Simulation summary

* orthorhombic KAgCoTe2 (Cccm, #66), double counting: following, kelvin: 600: PBEsol+DMFT at 600 K proportion of states on the magnetic ions at that gap's poorer edge 49 %
* orthorhombic FeThS3 (Cmcm, #63), double counting: following, kelvin: 600: PBEsol+DMFT at 600 K proportion of states on the magnetic ions at that gap's poorer edge 28 %